Computed values

Si dangling bond back-bonded to two O and one Ge near the SiO2/Ge(001) interface, 1.1 Å into the amorphous SiO2 from interface 2, total charge 0, reaction: Si• + HCl → Si-Cl + H by RPBE + transition-state theory with a kT/h prefactor (remark: one path at one site in one model; the products have a lower arrangement; not checked against measurements) → log10 of the zero-point-corrected reverse rate per second (at 125 °C) 10.9, log10 of the zero-point-corrected reverse rate per second (at 400 °C) 11.9
aqueous equilibrium [Ce(H2O)8]³⁺ + C2H4O7P2⁴⁻ ⇌ [Ce(C2H4O7P2)(H2O)4]⁻ + 4 H2O, ligand, in any protonation state: 1-hydroxyethane-1,1-diphosphonate by ωB97M-V/SMD//B3LYP-D4 with no outer waters (remark: this method missed its lab check; the method's mean absolute error on like measurements is 9.3 log units) → log10 of the binding constant at 25 °C 31.6, standard Gibbs energy of reaction at 25 °C -180.5 kJ/mol
monoclinic hafnia (P21/c, no. 14), In(Hf)–Nb(Hf) center, lowest-energy configuration for each charge state by HSEsol (remark: the supercell may bias an open shell's anisotropy; not checked against measurements) → lowest principal value of the elastic dipole (positive if it expands the crystal) (charge +1, Fermi level at the valence band top) -5.6 eV, middle principal value of the elastic dipole (positive if it expands the crystal) (charge +1, Fermi level at the valence band top) 0.3 eV, highest principal value of the elastic dipole (positive if it expands the crystal) (charge +1, Fermi level at the valence band top) 1.7 eV
interstitial N beneath the Si-terminated (10-11) surface of hexagonal MoSi2, weakest-bound of 7 N_ads per cell (9.8 nm⁻²) taken to its lowest-energy site with depth between 2.15 and 4.3 Å, the rest remaining N_ads by rev-vdW-DF2 (remark: the layer reconstructs the surface, and other reconstructions may be lower; a whole plane shifted sideways, so it may depend on the slab's size) → height of N above the clean surface's top atoms -2.34 Å, distance from N to the nearest Si 1.77 Å, distance from N to the nearest Mo 2.01 Å, distance from N to the nearest other N of the layer 3.27 Å, Bader charge of N -1.90 e
α-gallium(III) nitride, Zn(Ga)–V(Ga) center, charge -1, spin 3/2, about C1 symmetry, nucleus: Ga with 4 N at 1.90 to 1.97 Å, 1.9 Å from the atom with the most spin by hybrid DFT (HSE06) (remark: the isotropic part lacks core polarization) → isotropic ⁶⁹Ga hyperfine coupling a -35.9 MHz, axial ⁶⁹Ga hyperfine coupling b (A∥ = a + 2b) 0.53 MHz
SiO2/Si3N4, Si dangling bond (backed by three N) with B in place of the Si (charge -2; 6.6 Å into the amorphous Si3N4 from the interface; nearest its centre are B at 0.0 Å, N at 1.5 Å and N at 1.5 Å) in a stack by PBEsol on HSE06 geometries (remark: atoms' shifts narrowly missed their lab check; one small model of the interface; its carriers may lie in a trap of the stack's own) → initial-state N 1s binding-energy shift caused by the defect (one atom 3.4 Å from the defect's centre, the lower in value of 2 sorts there) -0.89 eV, initial-state N 1s binding-energy shift caused by the defect (one atom 3.4 Å from the defect's centre, the higher in value of 2 sorts there) -0.72 eV, initial-state Si 2p binding-energy shift caused by the defect (one atom 3.5 Å from the defect's centre) -0.74 eV, initial-state Si 2p binding-energy shift caused by the defect (one atom 3.8 Å from the defect's centre) -0.84 eV
adsorbate-free Al(111) surface, ordered monolayer of the phosphonic acid C11H25O3P (R-PO(OH)2 → RPO3H* + ½ H2, R = undecyl), surface density 4.15 molecules per nm², 2 in each cell by optB88-vdW on rev-vdW-DF2 geometries (remark: not checked against measurements; noisy by about 0.05 eV) → work function of the uncoated surface 4.21 eV
Ag diffusion along the Σ5 (310)[001] symmetric tilt grain boundary in bcc Mo by DFT-PBEsol (remark: the same calculation in r2SCAN missed its lab check) → activation energy including any defect formation (along [001]) 2.45 eV, activation energy including any defect formation (along [1-30]) 2.62 eV, activation energy in the easiest direction minus the bulk's -1.35 eV, activation energy in the easiest direction minus the bulk's, plus the segregation energy -2.02 eV
an O vacancy with added N near the interface of amorphous HfO2 on amorphous SiO2, 2.0 Å into the amorphous HfO2 from interface 1 by HISS (remark: one site in one model; the defect moves or rebonds away from this site; a lower structure may be missing; the passivant doesn't stay bonded at the defect; an unsure charge correction; not checked against measurements) → binding energy (positive if bound) relative to a free N atom (Fermi level at the VBM of amorphous HfO2) 5.79 eV
P-doped AlN (P63mc, 2.78% of N sites substituted, 1.3×10²¹ cm⁻³), non-SOC calculation, ordered array of neutral impurities, host at its undoped r2SCAN lattice constants by TASK on r²SCAN geometries (remark: not checked against measurements) → dopant scattering potential for electrons (rms matrix element times cell volume, between states 0.63 Å⁻¹ apart and 0.80 eV from the band edge) 78 eV Å³
bare rhodium (111) substrate, band of the symmetric C-H stretch of CH3 bonded to C (the lower in wavenumber of 2 such; one mode per cell) at the reacting site after the step ZnEt2 → ZnEt* + Et*, cell area 1.0 nm² by r²SCAN+rVV10 (remark: the product may have lower forms) → mean length of the stretching bonds 1.103 Å, Cartesian force constant between the bond's two atoms (along the bond) 27.1 eV/Å²
alpha-quartz germania, Ag(Ge) by DD-RSH-CAM (remark: not converged with the cell's size; less sure for a partly filled d or f shell; the host's gap may be too wide) → transition level above valence band (+3/+2) 3.02 eV, transition level below conduction band (+3/+2) 5.35 eV